First-principles data

Within DFT-r2SCAN, LaPtGe [P-6m2] is found to have a states at Fermi level with spin-orbit coupling of 0.67 per eV per atom.

Within DFT-r2SCAN, La₂Pt₃Ga₆ [P6̄2m] is found to have a states at Fermi level with spin-orbit coupling of 0.50 per eV per atom.

MgPtSi [Pnma] was studied in DFT-r2SCAN, where its states at Fermi level with spin-orbit coupling equals 0.27 per eV per atom and its cohesive energy with spin-orbit coupling equals 4.59 eV/atom.

Ir₄Zn₂InSn [P4/mmm] was studied in DFT-r2SCAN, where its states at Fermi level with spin-orbit coupling equals 0.16 per eV per atom.

LaScAu [P4/nmm] was studied in DFT-r2SCAN, where its states at Fermi level with spin-orbit coupling equals 0.88 per eV per atom.

Within DFT-r2SCAN, HfV₆P₄ [P6̄m2] is found to have a states at Fermi level with spin-orbit coupling of 0.56 per eV per atom and a cohesive energy with spin-orbit coupling of 5.23 eV/atom.

Mg₃RhPt₂ [P3̄m1] was studied in DFT-r2SCAN, where its states at Fermi level with spin-orbit coupling equals 0.19 per eV per atom and its cohesive energy with spin-orbit coupling equals 4.22 eV/atom.

Within DFT-r2SCAN, Sc₄IrPd₂ [R3̄m] is found to have a states at Fermi level with spin-orbit coupling of 0.38 per eV per atom.

Y₂Pt₆Al [C2/m] was studied in DFT-r2SCAN, where its states at Fermi level with spin-orbit coupling equals 0.45 per eV per atom and its cohesive energy with spin-orbit coupling equals 5.85 eV/atom.

Sr₂Ag₇Sn [P4̄m2] was studied in DFT-r2SCAN, where its states at Fermi level with spin-orbit coupling equals 0.37 per eV per atom.

Within DFT-r2SCAN, V₃W₃Si₂ [R32] is found to have a states at Fermi level with spin-orbit coupling of 0.38 per eV per atom and a cohesive energy with spin-orbit coupling of 6.14 eV/atom.

Re₂Al [I4/mmm] was studied in DFT-r2SCAN, where its states at Fermi level with spin-orbit coupling equals 0.47 per eV per atom.

Within DFT-r2SCAN, MnAu4Zn [C2/m] is found to have a states at Fermi level with spin-orbit coupling of 0.30 per eV per atom.

Within DFT-r2SCAN, HfNiPtGa [F4̄3m] is found to have a states at Fermi level with spin-orbit coupling of 0.57 per eV per atom.

Within DFT-r2SCAN, Ag4TeSe [C2/c] is found to have a states at Fermi level with spin-orbit coupling of 0.03 per eV per atom.

Within DFT-r2SCAN, PdAuSi [F-43m] is found to have a states at Fermi level with spin-orbit coupling of 0.43 per eV per atom.

Ca₄Sb₂N [I4/mmm] was studied in r²SCAN+rVV10, where its states at Fermi level with spin-orbit coupling equals 0.42 per eV per atom.

Within DFT-r2SCAN, EuPdSb [Pnma] is found to have a states at Fermi level with spin-orbit coupling of 1.33 per eV per atom.

Within DFT-r2SCAN, SrMg₂Pt₃ [P6/mmm] is found to have a states at Fermi level with spin-orbit coupling of 0.40 per eV per atom.

ScTaIr₆ [P4/mmm] was studied in DFT-r2SCAN, where its states at Fermi level with spin-orbit coupling equals 0.73 per eV per atom and its cohesive energy with spin-orbit coupling equals 6.95 eV/atom.

UAu₂Al₂ [P4/nmm] was studied in DFT-r2SCAN, where its states at Fermi level with spin-orbit coupling equals 0.68 per eV per atom.

InSn₃Te₄ [P4/mmm] was studied in r²SCAN+rVV10, where its states at Fermi level with spin-orbit coupling equals 0.19 per eV per atom.

Within r²SCAN+rVV10, IrBi4 [R-3m] is found to have a states at Fermi level with spin-orbit coupling of 0.28 per eV per atom.

CaMnTa2N4 [Cmcm] was studied in DFT-r2SCAN, where its states at Fermi level with spin-orbit coupling equals 0.05 per eV per atom and its cohesive energy with spin-orbit coupling equals 6.07 eV/atom.

K3CrNp3S8 [R-3m] was studied in r²SCAN+rVV10, where its states at Fermi level with spin-orbit coupling equals 0.17 per eV per atom.

PtInAl [Pnma] was studied in DFT-r2SCAN, where its states at Fermi level with spin-orbit coupling equals 0.35 per eV per atom.

HfTa₅Mn₄ [P4/mmm] was studied in DFT-r2SCAN, where its states at Fermi level with spin-orbit coupling equals 0.49 per eV per atom and its cohesive energy with spin-orbit coupling equals 5.72 eV/atom.

Within DFT-r2SCAN, Y₃Au₄Al₂ [Amm2] is found to have a states at Fermi level with spin-orbit coupling of 0.63 per eV per atom.

Within DFT-r2SCAN, Fe4Ir3Pd [Pmmm] is found to have a states at Fermi level with spin-orbit coupling of 0.48 per eV per atom.

Within r²SCAN+rVV10, Sr6Sb2AsS [P21/c] is found to have a states at Fermi level with spin-orbit coupling of 0.22 per eV per atom.

Hf3AuN [Pm-3m] was studied in DFT-r2SCAN, where its states at Fermi level with spin-orbit coupling equals 0.50 per eV per atom.

Ca₂Zn₃Al₄Sn [P4̄m2] was studied in DFT-r2SCAN, where its states at Fermi level with spin-orbit coupling equals 0.20 per eV per atom.